Simulation summary

We ran r²SCAN on PdGeF6 (space group R-3) and found that its second-order elastic constant C11 is 66.1 GPa, its second-order elastic constant C12 is 2.0 GPa, its second-order elastic constant C13 is 31.2 GPa, its second-order elastic constant C33 is 82.3 GPa, its second-order elastic constant C44 is 48.4 GPa and its second-order elastic constant C14 is -22.5 GPa. We ran r²SCAN+U on Fe9Ga7O24 (space group P1) and found that its second-order elastic constant C11 is 321 GPa, its second-order elastic constant C12 is 149 GPa, its second-order elastic constant C13 is 135 GPa, its second-order elastic constant C22 is 283 GPa, its second-order elastic constant C23 is 140 GPa and its second-order elastic constant C33 is 278 GPa. We ran r²SCAN on SrRu2Ga2B (space group P4/mmm) and found that its second-order elastic constant C11 is 319 GPa, its second-order elastic constant C12 is 75.0 GPa, its second-order elastic constant C13 is 41.6 GPa, its second-order elastic constant C33 is 170 GPa, its second-order elastic constant C44 is 66.5 GPa and its second-order elastic constant C66 is 94.9 GPa. We ran r²SCAN+rVV10 on SrCa2AgN (space group P4/mmm) and found that its second-order elastic constant C11 is 103 GPa, its second-order elastic constant C12 is 26.9 GPa, its second-order elastic constant C13 is 23.8 GPa, its second-order elastic constant C33 is 91.0 GPa, its second-order elastic constant C44 is 21.3 GPa and its second-order elastic constant C66 is 24.3 GPa. When SrCuNb2O6F (space group I-4m2) is calculated with r²SCAN, the second-order elastic constant C11 is 215 GPa, the second-order elastic constant C12 is 114 GPa, the second-order elastic constant C13 is 67.0 GPa, the second-order elastic constant C33 is 95.8 GPa, the second-order elastic constant C44 is 36.8 GPa and the second-order elastic constant C66 is 75.3 GPa. We ran r²SCAN on HfTiO4 (space group P2/c) and found that its second-order elastic constant C46 is -3.6 GPa. We ran r²SCAN on AgBiCu2F8 (space group I422) and found that its second-order elastic constant C11 is 97.4 GPa, its second-order elastic constant C12 is 55.5 GPa, its second-order elastic constant C13 is 68.3 GPa, its second-order elastic constant C33 is 149 GPa, its second-order elastic constant C44 is 14.2 GPa and its second-order elastic constant C66 is 28.1 GPa. When Pd2SnGe (space group P21/c) is calculated with r²SCAN, the second-order elastic constant C44 is 76.6 GPa, the second-order elastic constant C55 is 75.7 GPa, the second-order elastic constant C66 is 31.7 GPa, the second-order elastic constant C15 is -0.5 GPa, the second-order elastic constant C25 is 0.9 GPa and the second-order elastic constant C35 is -1.2 GPa. We ran r²SCAN on KScH2As2O8 (space group C2/c) and found that its second-order elastic constant C44 is 22.7 GPa, its second-order elastic constant C55 is 22.5 GPa, its second-order elastic constant C66 is 36.3 GPa, its second-order elastic constant C15 is -4.6 GPa, its second-order elastic constant C25 is 1.9 GPa and its second-order elastic constant C35 is -10.4 GPa. We ran r²SCAN+U on monoclinic UMo5O16 and found that its second-order elastic constant C44 is 43.4 GPa, its second-order elastic constant C55 is 58.2 GPa, its second-order elastic constant C66 is 45.8 GPa, its second-order elastic constant C15 is 0.2 GPa, its second-order elastic constant C25 is -1.8 GPa and its second-order elastic constant C35 is 0.4 GPa. We ran r²SCAN on LaBiO3 (space group Pnma) and found that its second-order elastic constant C11 is 154 GPa, its second-order elastic constant C12 is 52.0 GPa, its second-order elastic constant C13 is 68.0 GPa, its second-order elastic constant C22 is 123 GPa, its second-order elastic constant C23 is 86.1 GPa and its second-order elastic constant C33 is 163 GPa. We ran r²SCAN+rVV10 on SeS2 (space group P1) and found that its second-order elastic constant C24 is -2.5 GPa, its second-order elastic constant C25 is -0.6 GPa, its second-order elastic constant C26 is 2.3 GPa, its second-order elastic constant C34 is -2.2 GPa, its second-order elastic constant C35 is 1.3 GPa and its second-order elastic constant C36 is -1.5 GPa. We ran r²SCAN on WMoRh (space group I4mm) and found that its second-order elastic constant C11 is 604 GPa, its second-order elastic constant C12 is 91.9 GPa, its second-order elastic constant C13 is 194 GPa, its second-order elastic constant C33 is 495 GPa, its second-order elastic constant C44 is 75.3 GPa and its second-order elastic constant C66 is 6.8 GPa. We ran r²SCAN on CdZnSi2P4 (space group I-4) and found that its second-order elastic constant C16 is 0.1 GPa. When C20H30N8O8 (space group P-1) is calculated with r²SCAN+rVV10, the second-order elastic constant C11 is 16.3 GPa, the second-order elastic constant C12 is 11.1 GPa, the second-order elastic constant C13 is 5.5 GPa, the second-order elastic constant C22 is 38.7 GPa, the second-order elastic constant C23 is 5.9 GPa and the second-order elastic constant C33 is 18.6 GPa. When BaAu3Al4 (space group P4/mmm) is calculated with r²SCAN, the second-order elastic constant C11 is 142 GPa, the second-order elastic constant C12 is 32.3 GPa, the second-order elastic constant C13 is 57.3 GPa, the second-order elastic constant C33 is 102 GPa, the second-order elastic constant C44 is 39.5 GPa and the second-order elastic constant C66 is 21.1 GPa. We ran r²SCAN+rVV10 on Hf2TaSe6 (space group C2/m) and found that its second-order elastic constant C44 is 31.2 GPa, its second-order elastic constant C55 is 35.8 GPa, its second-order elastic constant C66 is 24.8 GPa, its second-order elastic constant C15 is 15.7 GPa, its second-order elastic constant C25 is 7.8 GPa and its second-order elastic constant C35 is 27.9 GPa. We ran r²SCAN on Mg4Ag2Au3 (space group C2/m) and found that its second-order elastic constant C44 is 21.0 GPa, its second-order elastic constant C55 is 22.8 GPa, its second-order elastic constant C66 is 42.0 GPa, its second-order elastic constant C15 is 30.0 GPa, its second-order elastic constant C25 is -24.3 GPa and its second-order elastic constant C35 is -1.4 GPa. When MoSCl (space group F-43m) is calculated with r²SCAN, the second-order elastic constant C11 is 105 GPa, the second-order elastic constant C12 is 44.7 GPa and the second-order elastic constant C44 is 47.9 GPa. When Fe2O(PO4) (space group C2/c) is calculated with r²SCAN+U, the second-order elastic constant C44 is 66.6 GPa, the second-order elastic constant C55 is 68.9 GPa, the second-order elastic constant C66 is 73.9 GPa, the second-order elastic constant C15 is 4.2 GPa, the second-order elastic constant C25 is 7.6 GPa and the second-order elastic constant C35 is -1.5 GPa. When Pd3Te2Se6 (space group R-3) is calculated with r²SCAN, the second-order elastic constant C11 is 90.2 GPa, the second-order elastic constant C12 is 54.1 GPa, the second-order elastic constant C13 is 42.3 GPa, the second-order elastic constant C33 is 76.4 GPa, the second-order elastic constant C44 is 15.7 GPa and the second-order elastic constant C14 is -3.4 GPa. When Ba2InAsO (space group P21/m) is calculated with r²SCAN+rVV10, the second-order elastic constant C44 is 30.7 GPa, the second-order elastic constant C55 is 15.7 GPa, the second-order elastic constant C66 is 26.2 GPa, the second-order elastic constant C15 is -4.6 GPa, the second-order elastic constant C25 is 6.6 GPa and the second-order elastic constant C35 is 1.0 GPa. We ran r²SCAN on SrNi3Zn9 (space group C2/m) and found that its second-order elastic constant C44 is 71.7 GPa, its second-order elastic constant C55 is 22.9 GPa, its second-order elastic constant C66 is 26.8 GPa, its second-order elastic constant C15 is 4.1 GPa, its second-order elastic constant C25 is 0.8 GPa and its second-order elastic constant C35 is -4.3 GPa. When BaBiSe3 (space group C2/m) is calculated with r²SCAN+rVV10 (remark: elastically unstable), the second-order elastic constant C46 is 7.7 GPa.